First-principles data

Calculations on Pd at the Σ7 (111) twist grain boundary in fcc Cu (one solute atom per 1.16 nm²) with RPBE (remark: the same calculation in r2SCAN missed its lab check) yield an impurity segregation energy from substitutional solution in bulk copper, energetically most favourable site (negative if bound) of 0.00 eV.